First-principles data

Compound; Symmetry; System; Functional; Result
SrRuP; P4/nmm; neutral P vacancy, 24-atom cell; HSE06 hybrid DFT; density of states within about 0.4 eV of the Fermi level 0.447 states/eV per atom
(110)-oriented SnPb4S5 surface; I4/m, tetragonal; slab thickness = 13.1 Å; r2SCAN+rVV10; surface energy 0.43 J/m2
HgZn4S3Se2; Imm2; (100) surface, 7.9 Å film; Stillinger-Weber (force field); surface energy 0.96 J/m2
ZnCdSiO4; Cm, monoclinic; Sb_Zn center (3-fold site), 1/4 substitution; r2SCAN+D3(BJ)-ATM; substitution energy 2.06 eV
A15 Nb3Sn; Pm-3n; Na substituting for Nb, 1 in 24; DFT (PBEsol); substitution energy 1.92 eV
VHfO4; P2_1/c, monoclinic; -; r2SCAN meta-GGA; "lattice constant a 4.880 Å; lattice constant b 5.221 Å; lattice constant c 10.05 Å; density 7.637 g/cm³; mean distance to the nearest neighbour 1.921 Å; β of the conventional cell 94.49 °"
PdBaO3; C2/m, monoclinic; -; HSE06 hybrid DFT; volume 14.9 Å³/atom
AlPt3Y2Si4; P-4m2, tetragonal; V_Pt^{×} center (4-fold site), 30-atom host supercell; r2SCAN-L; density of states within about 0.4 eV of the Fermi level 0.306 states/eV per atom